Within PBEsol, BeZnSe2 in R3m, No. 160 is found to have a cell length a of 3.810 Å, a cell parameter along the c axis of 18.75 Å, a crystallographic density Dx of 4.910 g/cc, an average nearest-neighbor distance of 2.279 Å, a shortest Zn–neighbor distance in the first coordination shell of 2.393 Å and a longest center-to-vertex distance in the Zn coordination polyhedron of 2.427 Å.